First-principles data

crystal, symmetry, case, functional, remark, E_surf [J/m^2]
scheelite-type VYO4(001), -, 8.5 Å thick film, revPBE, doubtful: it includes the strain energy of another functional's geometry, 0.52
Al3P2As, Imm2, "(010) surface, 11.8 Å film", DFT-PBE, -, 0.89
α-MoSi2(001), #139, 7.8 Å thick film, SevenNet-0 (machine-learned potential), -, 1.23
GaInN2(11-20), #160, 10.2 Å thick film, PET-OMat-S+D3(BJ) (machine-learned potential), -, 1.60
Ni2LuB2C(100), #139, 6.8 Å thick film, PET-OMat-S (machine-learned potential), -, 2.12
In2PSb(11-20), #160, 6.6 Å thick film, DFT-PBE, doubtful: it includes the strain energy of another functional's geometry, 0.39
TiZrO4(100), #119, 7.8 Å thick film, rigid-ion Morse (force field), -, 1.76
Au3La(0001), #194, 4.7 Å thick film, vdW-DF-cx, doubtful: it includes the strain energy of another functional's geometry, 1.44
Al2SrSi2(10-11), #164, 13.0 Å thick film, DFT-PBEsol, -, 0.65
In2AuNi3(100), #107, 7.8 Å thick film, DFT-PBEsol, -, 1.33
LuCsS2(11-20), #166, 4.0 Å thick film, DFT-PBE, -, 0.28
cubic BN(110), -, 10.2 Å thick film, DFT-PBEsol, -, 3.20